Q: What does r²SCAN give for rhombohedral MoBe3 (R-3m)?
A: The magnetic moment per atom is 0.00 Bohr magnetons per atom.

Task: estimate the r²SCAN result for orthorhombic NbB (Pnma).
Answer: magnetic moment per atom 0.00 Bohr magnetons per atom

Q: What does PBE give for monoclinic SrLu2PtO6 (P2_1)?
A: The magnetic moment per atom is 0.00 Bohr magnetons per atom.

Q: What does r²SCAN give for orthorhombic Cs2AgAlC6 (Amm2)?
A: The magnetic moment per atom is 0.00 Bohr magnetons per atom.

Task: estimate the r²SCAN result for tetragonal NaNi2Si2 (I4/mmm).
Answer: magnetic moment per atom 0.00 Bohr magnetons per atom

Task: estimate the r²SCAN result for YMn3Fe2 (P6/mmm).
Answer: magnetic moment per atom 1.36 Bohr magnetons per atom

Q: What does r²SCAN give for Fe4Co3Si (Im-3m)?
A: The magnetic moment per atom is 2.03 Bohr magnetons per atom.

Q: What does r2SCAN+rVV10 give for orthorhombic K2Ni3Se4 (Fddd)?
A: The magnetic moment per atom is 0.00 Bohr magnetons per atom.

Task: estimate the r²SCAN result for orthorhombic YNiAlSi (Cmc2_1).
Answer: magnetic moment per atom 0.00 Bohr magnetons per atom

Q: What does PBE give for hexagonal WCo3B2 (P6/mmm)?
A: The magnetic moment per atom is 0.00 Bohr magnetons per atom.

Task: estimate the PBE result for rhombohedral Sc2Be15Zn2 (R-3m).
Answer: magnetic moment per atom 0.00 Bohr magnetons per atom

Q: What does r²SCAN give for orthorhombic Ti3Ta2Ni2B11 (Imm2)?
A: The magnetic moment per atom is 0.00 Bohr magnetons per atom.

Q: What does r²SCAN give for EuIrAl2 (Cmcm)?
A: The magnetic moment per atom is 0.00 Bohr magnetons per atom.

Task: estimate the r²SCAN result for tetragonal Y2Cu2O5 (I4_1/amd).
Answer: magnetic moment per atom 0.00 Bohr magnetons per atom

Q: What does r²SCAN give for hexagonal Hf3Ta2CP3 (P6_3/mcm)?
A: The magnetic moment per atom is 0.00 Bohr magnetons per atom.

Q: What does r2SCAN+rVV10 give for rhombohedral Tl2SiTeO6 (R3)?
A: The magnetic moment per atom is 0.00 Bohr magnetons per atom.